formula & space group & functional & mass per unit volume [g/cm^3] & decomposition energy ΔE$_{d}$ (compound minus competing phases) [meV per atom] & cohesive energy (E$_{coh}$) [eV per atom] & DOS at the Fermi level [per eV per atom] \\
\hline
Cu$_{2}$CTe$_{3}$ & P1 & r2SCAN+rVV10 & 6.47 & 35 & 3.93 & 0.25 \\